Computed values

Rh/β-Mo2N(001) (single adatom, clean surface)
functional: transition-state theory on rev-vdW-DF2
remark: the same calculation in r2SCAN+rVV10 missed its lab check on barriers
rate constant k_hop(25 °C) per path, second easiest direction: 1e-07 s⁻¹
rate constant k_hop(100 °C) per path, second easiest direction: 0.00069 s⁻¹
rate constant k_hop(250 °C) per path, second easiest direction: 16 s⁻¹
rate constant k_hop(400 °C) per path, second easiest direction: 4100 s⁻¹

amorphous gallium zinc oxide with an atomic Ga:Zn ratio of 1:1, Zn atom (bonded to 4 O at 1.90 to 1.99 Å), quenched, defect-free, sample ID 6
functional: LAK on r2SCAN geometries
remark: such values missed their lab check; a learned potential made the glass
⁶⁷Zn quadrupole coupling constant (C_Q): -9.8 MHz

a 6-atom Pd cluster on TiN(111), with a full layer of O in the places of the next N, lowest form found, unreacted with the surface
functional: RPBE
remark: the same calculation in r2SCAN+rVV10 missed its lab check; the program warned about an electronic state; this method wrongly makes the bulk metal magnetic; an idealized termination
formation energy per atom with respect to bulk metal: 1.34 eV

gaseous TeH(OtBu)⁺, doublet, cation of: (tert-butoxo)hydridotellurium
functional: ωB97X-D3(BJ)
remark: the ion is at best metastable
net atomic charge of tellurium in the Hirshfeld scheme: 0.72 e
Hirshfeld charge on the terminal H atom bonded to the central Te: 0.07 e
Hirshfeld charge on the tert-butoxide ligand: 0.21 e
Hirshfeld atomic spin population of tellurium: 0.72
spin population (Hirshfeld) of the terminal hydrogen attached to the central tellurium: 0.01
Hirshfeld ρ_spin(OtBu): 0.27

Sb2Te3, Te primary knock-on atom (PKA), tetradymite structure, recoiling atom with 3 Sb bonds, 140-atom supercell, 0 K, at the r2SCAN+rVV10 lattice, PKA moving along [0.93 -1 0.07 -0.01], 36° from the nearest bond, trajectory line 1.8 Å from the Sb atom 2.4 Å ahead, single trajectory, PKA energy 8.29 eV
functional: RPBE on r2SCAN geometries
remark: not checked against measurements
trajectory's peak potential energy above that of the defect-free crystal: 6.21 eV

silanol-terminated SiO2 (α-cristobalite, (101) face) with 4.9 single ≡Si–OH sites per nm², C atom (in C6H18ClInSbSi2; bonded to 3 H and Si; one of 6 alike) of the adsorbed product of the step O-InCl2* + Sb(SiMe3)3 → O-InCl(Sb(SiMe3)2)* + SiMe3Cl (earlier: InCl3 monomer binds at O-H and loses Cl as HCl), adsorbate coverage of 0.61 per nm²
functional: r2SCAN ΔSCF on r2SCAN+rVV10 geometries
remark: not checked against measurements; the product may have lower forms; less sure, as electrons probably drifted into a level that the hole pulls down
core-level C 1s binding-energy shift (relative to C bonded to 3 H and Si in gaseous Sb(SiMe3)3): 0.22 eV
final-state (screening) part of the C 1s shift (relative to C bonded to 3 H and Si in gaseous Sb(SiMe3)3): -0.49 eV

Hf0.5Zr0.5O2, polar orthorhombic phase (Pca21), epitaxially strained to the (011) plane of the polar phase at +1% biaxial strain, in its own lowest-energy orientation, single Hf16Zr16O64 SQS
functional: LDA
remark: not checked against measurements
relative energy with respect to the ferroelectric Pca2_1 film: 0.0 meV per formula unit

hexagonal La2O3 (P-3m1), La-site Zn, charge +2, spin 3/2, about C3v symmetry, nucleus: Zn with 4 O at 2.00 to 2.06 Å, part of the defect, 3.36 Å from the atom with the most spin
functional: HSE06
remark: a lower, rearranged state exists; the ground state is unsure
CQ(⁶⁷Zn): 19.9 MHz
η_EFG: 0.00
atomic spin population (Voronoi partitioning): -0.008 electrons
atomic s spin population ρs (PAW sphere): -0.002 electrons
Np↑ − Np↓ in the atom's PAW sphere: -0.003 electrons
integrated d spin density inside the atomic PAW sphere: 0.001 electrons